First-principles data

We ran r2SCAN+rVV10 on the reaction Hf(MeCp)2Me(OMe) → C14H19HfO* + H* (by C-H scission; Hf(MeCp)2Me(OMe) = methoxo(methyl)bis(methylcyclopentadienyl)hafnium) on bare NiAl(110) surface (cell footprint 0.92 nm²) and found that its C-H distance at the transition state (a bond that the reaction breaks) is 1.50 Å, its lower bound on the transition state's imaginary frequency is 988 cm-1 and its zero-point correction to the transition-state energy (relative to the separated reactants) is -0.13 eV. We ran r2SCAN+rVV10 on the reaction CoCp2 → C10H9Co* + H* (by C-H scission; CoCp2 = bis(cyclopentadienyl)cobalt) on bare Mo(110) slab (cell footprint 1.12 nm²) (remark: crowded by its periodic images) and found that its C-H distance at the transition state (a bond that the reaction breaks) is 1.58 Å, its lower bound on the transition state's imaginary frequency is 995 cm-1 and its zero-point correction to the transition-state energy (relative to the separated reactants) is -0.28 eV. When the reaction Ru(EtCp)(dmpd) → C14H19Ru* + H* (by C-H scission; Ru(EtCp)(dmpd) = (2,4-dimethylpentadienyl)(ethylcyclopentadienyl)ruthenium) on bare Pt(111) slab (cell footprint 1.07 nm²) is calculated with r2SCAN+rVV10 (remark: crowded by its periodic images; its electronic state is in doubt), the C-H distance at the transition state (a bond that the reaction breaks) is 1.54 Å, the lower bound on the transition state's imaginary frequency is 788 cm-1 and the zero-point correction to the transition-state energy (relative to the separated reactants) is -0.18 eV. When the reaction Hf(NMe2)4 → C8H23HfN4* + H* (by C-H scission; Hf(NMe2)4 = tetrakis(dimethylamido)hafnium) on bare Ir(111) (1.02 nm² cell) is calculated with r2SCAN+rVV10 (remark: crowded by its periodic images), the C-H distance at the transition state (a bond that the reaction breaks) is 1.45 Å, the lower bound on the transition state's imaginary frequency is 760 cm-1 and the zero-point correction to the transition-state energy (relative to the separated reactants) is -0.03 eV.